DFT results

YFrO2 (space group P63/mmc, no. 194)
functional: r²SCAN+D3(BJ)-ATM
electron band mass: 0.42 m₀

InSiS3 (space group P-31m, no. 162)
functional: rVV10
electron band mass: 0.18 m₀

Mg2CaPAs (space group P3m1, no. 156)
functional: TASK
electron band mass: 0.44 m₀

Zn2Pb2Se3Te (space group R3m, no. 160)
functional: DFT (PBEsol)
electron band mass: 0.47 m₀

Ca3PF3 (space group P21/m, no. 11)
functional: BLYP
electron band mass: 0.58 m₀

MgSrO2 (space group P4/nmm, no. 129)
functional: AK13
electron band mass: 0.70 m₀

CaGeAs2 (space group I-42d, no. 122)
functional: OFR2
electron band mass: 0.43 m₀

Lu2BaS4 (space group Fd-3m, no. 227)
functional: r²SCAN+D3(BJ)-ATM
electron band mass: 0.52 m₀

PbMg2GePAs3 (space group P1, no. 1)
functional: WC
electron band mass: 0.04 m₀

AgKF2 (space group P63/mmc, no. 194)
functional: HLE16
electron band mass: 0.79 m₀

CdSb2 (space group Pna21)
functional: DFT-LDA
electron band mass: 0.10 m₀

AlZnAsS (space group R3m, no. 160)
functional: WC
electron band mass: 0.16 m₀

Pb5HgS6 (space group P-3m1)
functional: MGGAC
electron band mass: 0.22 m₀

GaIn6PAs6 (space group R3m, no. 160)
functional: HSE06 hybrid DFT
remark: doubtful: the gap is so narrow that the bands may be inverted
electron band mass: 0.03 m₀

ZnAgPO4 (space group I-4, no. 82)
functional: MS0
electron band mass: 0.43 m₀

AlNbO4 (space group I41md)
functional: TM
electron band mass: 2.12 m₀

ZnCuAgSiS4 (space group I-4, no. 82)
functional: DFT-LDA
electron band mass: 0.20 m₀

GaAl4CuO8 (space group R3m, no. 160)
functional: DFT-LDA
electron band mass: 0.35 m₀

AlGaHgTe3Se (space group P1, no. 1)
functional: optB86b-vdW
remark: doubtful
electron band mass: 0.11 m₀

CdCaPH (space group P63mc, no. 186)
functional: DFT (PBEsol)
electron band mass: 0.44 m₀

Cd2Zn3S2Te3 (space group Cm, no. 8)
functional: r2SCAN meta-GGA
electron band mass: 0.12 m₀

MoScN3 (space group Ama2, no. 40)
functional: DFT (PBEsol)
electron band mass: 1.00 m₀

HgMgO2 (space group R-3m, no. 166)
functional: DFT-LDA
electron band mass: 0.37 m₀

SnCr2CoO6 (space group R3, no. 146)
functional: r²SCAN+rVV10
remark: doubtful
electron band mass: 8.98 m₀